HISS predicts that Mo₃SiGe₅ (C2, no. 5) has an alloy formation enthalpy from the P6222 parent compounds MoSi₂ and MoGe₂ of 14.48 meV atom⁻¹.
HSE06 hybrid DFT predicts that MoSiGe (P3212) (remark: doubtful: it includes the strain energy of another functional's geometry) has an alloy formation enthalpy from the P6222 parent compounds MoSi₂ and MoGe₂ of 30.06 meV atom⁻¹.